Crystal; Case; Method; Remark; Result
amorphous oxide of Ga and Zn in the atomic ratio 1:1; Zn atom (bonded to 4 O at 1.89 to 2.21 Å), quenched, defect-free, sample ID 4; HSE06 on r2SCAN geometries; "such values missed their lab check; a learned potential made the glass"; ⁶⁷Zn quadrupole coupling constant (C_Q) -35.5 MHz
amorphous oxide of In and Zn in the atomic ratio 1:5; "Zn atom (bonded to 4 O; to 5 O without the defect; 2.42 Å from the defect) at interstitial H (charge -1; as a hydroxyl; nearest metals Zn at 2.4 Å, Zn at 2.5 Å, Zn at 2.7 Å, Zn at 2.8 Å and In at 2.8 Å)"; LAK on r2SCAN geometries; "such values missed their lab check; a learned potential made the glass; it may ionize in a larger cell; metals trap two of the electrons, and in HSE06 such forms are almost never as stable as charge +1; includes a lasting rearrangement of the glass"; ⁶⁷Zn quadrupole coupling constant (C_Q) 20.0 MHz
amorphous oxide of Ga and Zn in the atomic ratio 1:5; "Zn atom (bonded to 3 O; to 4 O without the defect; 2.44 Å from the defect) at an O vacancy (charge 0; the missing O was bonded to 1 Ga and 3 Zn; nearest metals Zn at 1.6 Å, Ga at 1.6 Å, Zn at 2.4 Å, Zn at 2.4 Å and Ga at 3.2 Å)"; LAK on r2SCAN geometries; "such values missed their lab check; a learned potential made the glass"; ⁶⁷Zn quadrupole coupling constant (C_Q) 47.2 MHz
amorphous In-Ga-Zn oxide (In:Ga:Zn = 2:1:3); "Zn atom (neighbours O at 1.96, 1.97 and 1.98 Å; H at 1.64 Å; nearest metal Zn at 2.73 Å; 1.64 Å from the defect) at an O vacancy holding two H (charge 0; as two H on metals; the missing O was bonded to 1 Ga and 3 Zn; nearest metals Zn at 1.9 Å, Zn at 2.0 Å, Zn at 2.5 Å, Ga at 3.2 Å and Zn at 3.3 Å)"; HSE06 on r2SCAN geometries; "such values missed their lab check; a learned potential made the glass"; "⁶⁷Zn quadrupole coupling constant (C_Q) -11.1 MHz; quadrupolar asymmetry parameter η_Q 0.66"
amorphous In-Zn oxide (In:Zn = 1:2); "Zn atom (bonded to 4 O; 2.63 Å from the defect) at interstitial H (charge -1; as H on metal; nearest metals Zn at 1.7 Å, Zn at 1.7 Å, Zn at 2.6 Å, Zn at 2.7 Å and Zn at 2.9 Å)"; LAK on r2SCAN geometries; "such values missed their lab check; a learned potential made the glass; usually not the lowest form at this charge; includes a lasting rearrangement of the glass"; ⁶⁷Zn quadrupole coupling constant (C_Q) 22.0 MHz
amorphous oxide of Ga and Zn in the atomic ratio 2:1; "Zn atom (bonded to 5 O; to 4 O without the defect; 3.84 Å from the defect) at an O vacancy holding one H (charge +1; as H on metal; the missing O was bonded to 3 Ga; nearest metals Ga at 1.8 Å, Ga at 1.9 Å, Ga at 2.8 Å, Ga at 3.5 Å and Ga at 3.7 Å)"; LAK on r2SCAN geometries; "such values missed their lab check; a learned potential made the glass; includes a lasting rearrangement of the glass"; ⁶⁷Zn quadrupole coupling constant (C_Q) -20.3 MHz
amorphous oxide of Ga and Zn in the atomic ratio 1:2; "Zn atom (bonded to 5 O; 3.14 Å from the defect) at interstitial H (charge -1; as H on metal; nearest metals Zn at 1.6 Å, Zn at 1.7 Å, Zn at 2.3 Å, Zn at 2.5 Å and Ga at 2.9 Å)"; LAK on r2SCAN geometries; "such values missed their lab check; a learned potential made the glass; usually not the lowest form at this charge"; ⁶⁷Zn quadrupole coupling constant (C_Q) 15.1 MHz
amorphous oxide of In and Zn in the atomic ratio 1:3; Zn atom (bonded to 4 O at 1.96 to 2.15 Å), quenched, defect-free, sample ID 5; r2SCAN meta-GGA; "such values missed their lab check; a learned potential made the glass"; "⁶⁷Zn quadrupole coupling constant (C_Q) 21.6 MHz; quadrupolar asymmetry parameter η_Q 0.57"